| formula | space group | case | method | remark | result |
|---|---|---|---|---|---|
| Ta₅Pd₂ | I4/mmm | (001) in-plane biaxial strain of +1.6% | r2SCAN | - | lattice parameter a 3.337 Å; cell length c 21.74 Å; ρ_calc 15.33 g/cm^3; average nearest-neighbour interatomic distance 2.785 Å; minimum first-shell distance around Pd 2.730 Å; distance from Pd to its farthest first-shell neighbor 3.337 Å |
| MgGeBi2 | I-42d | - | r2SCAN+D3(BJ)-ATM | - | formation energy from the elements 0.06 eV atom⁻¹ |
| RbNaSn₂Cl₆ | R3 | - | r2SCAN | - | static dielectric constant κ 8.0 |
| MgTiIrGa | F4̄3m | - | LDA | - | mh* (harmonic average over directions) 0.696 m₀ |
| Y5AlN6 | Cmmm | on the lattice of Sc5AlN6 | PET-OMat-S (machine-learned potential) | - | frequency of the lowest Γ-point optical mode (negative values denote imaginary frequencies) -249.1 1/cm |
| InB3N4 | P-4m2 | - | mBEEF | - | average volume per atom 7.7 Å^3/atom |
| CoAgSn4 | P4/mmm | - | HSE03 | - | frequency of the lowest Γ-point optical mode (negative values denote imaginary frequencies) 44.58 1/cm |
| InBr₂I | P6₃/mmc | - | MVS | - | electron band mass 0.76 m₀ |
| Co₃PtN | Pm3̄m | (001) in-plane biaxial strain of +2% | PBEsol | - | frequency of the lowest Γ-point optical mode (negative values denote imaginary frequencies) 99.75 1/cm |
| BaCu₂InS₄ | I4̄2m | - | PBEsol | without LO-TO splitting | highest-frequency Γ mode without LO–TO splitting 329 1/cm |
| GaCl₂I | C2/m | - | r2SCAN+D3(BJ) | - | frequency of the lowest Γ-point optical mode (negative values denote imaginary frequencies) 36.17 1/cm |
| tetragonal SrTiO₃ | I4/mcm | applied [110]–[001] shear of +3.6% | r2SCAN+rVV10 | - | E_strain 5.366 meV atom⁻¹; τ 4.181 GPa |